First-principles data

According to transition-state theory on optB88-vdW//r²SCAN+rVV10, the reaction C7H5O* + H2 → benzaldehyde + H* at a full inhibitor layer of benzaldehyde (bound by benzaldehyde → C7H5O* + ½ H2; 2.5 per nm²) on clean (0001) surface of ruthenium (1.57 nm² surface unit cell, gas-phase pressure of 10 Pa) (remark: r2SCAN+rVV10 missed its lab check on layers' densities and losses) has a log10 kr (reverse reaction, kr in s⁻¹) at 250 °C of 6.0, an Arrhenius activation energy for desorption of the gaseous product at 250 °C of 2.63 eV, a lg(k_des/s⁻¹) for gaseous product desorption, T = 250 °C of -5.3 and a log10 γ (γ = reaction probability per collision) at 250 °C of -15.5.